Crystal & Symmetry & Functional & Result \\
\hline
FePt₆Zn & P4/mmm & MACE-MPA-0 (machine-learned potential) & C44 106.3 GPa; Hill-averaged Poisson ratio 0.336; vL (polycrystal) 4.327 km s⁻¹; isotropic aggregate VS 2.150 km s⁻¹; Debye temperature from elastic constants 290.9 K \\
BLa₂Pd₄Pt₂ & I4/mmm & PET-MAD-S 1.6 (machine-learned potential) & C44 7.67 GPa; Hill-averaged Poisson ratio 0.443; vL (polycrystal) 3.602 km s⁻¹; isotropic aggregate VS 1.153 km s⁻¹; Debye temperature from elastic constants 150.5 K \\
BiCsInNa & R3m & PET-OMAD-S (machine-learned potential) & C44 7.40 GPa; Hill-averaged Poisson ratio 0.295; vL (polycrystal) 2.112 km s⁻¹; isotropic aggregate VS 1.139 km s⁻¹; Debye temperature from elastic constants 110.2 K \\
ScMnSi & P4/nmm & SevenNet-l3i5 (machine-learned potential) & C44 35.06 GPa; Hill-averaged Poisson ratio 0.380 \\
AgGaIrZn & F-43m & DFT (LDA) & C44 100.5 GPa; Hill-averaged Poisson ratio 0.397 \\
AlMg₂Ru & P6₃/mmc & PET-OMAD-S (machine-learned potential) & C44 43.17 GPa; Hill-averaged Poisson ratio 0.306; vL (polycrystal) 5.734 km s⁻¹; isotropic aggregate VS 3.033 km s⁻¹; Debye temperature from elastic constants 390.1 K \\
Sr2LaTaO6 & R-3 & MACE-MPA-0 (machine-learned potential) & C44 44.60 GPa; Hill-averaged Poisson ratio 0.309; vL (polycrystal) 5.462 km s⁻¹; isotropic aggregate VS 2.871 km s⁻¹; Debye temperature from elastic constants 382.4 K \\
Au₂LiP₂Yb & P-3m1 & PET-OMat-S (machine-learned potential) & C44 5.77 GPa; Hill-averaged Poisson ratio 0.368; vL (polycrystal) 2.890 km s⁻¹; isotropic aggregate VS 1.322 km s⁻¹; Debye temperature from elastic constants 168.1 K \\